[rev-vdW-DF2] AlH(CH3)2(ads) on CoAl(110) with Al/Co termination (remark: some starts fell apart, so it may be short-lived): smallest bond length between Al of the adsorbate and Co of the surface = 2.54 angstrom, shortest bond from adsorbate Al to surface Al = 2.88 angstrom, smallest bond length between H of the adsorbate and Co of the surface = 1.53 angstrom, internal Al-C bond length of the adsorbate = 1.99 angstrom, internal Al-H bond length of the adsorbate = 1.98 angstrom